First-principles data

tetragonal Ca4SbTe2Cl in I4/mmm by PET-MAD-S 1.6 (machine-learned potential) -> shear modulus (Hill average) 24.95 GPa, Young's modulus (Hill average) 60.37 GPa, elastic constant C11 89.05 GPa, elastic constant C12 13.66 GPa, elastic constant C13 13.63 GPa, elastic constant C33 58.00 GPa
BaPb3Se4 in Cmmm by PET-MAD-S 1.6 (machine-learned potential) -> volume 31.3 Å³ per atom